Computed values

Calculations on calcium at the aluminum position (CaAl) in monoclinic ordered Ga0.125Al0.875N (Cm) (ordered alloy, Wyckoff position 2a, coordinated by 4 N at an average distance of 1.90 Å) with DD-RSH-CAM yield a dNN(Ca–N) at q = -1 of 2.19 angstrom and an off-center displacement of Ca (charge state -1) of 0.04 angstrom.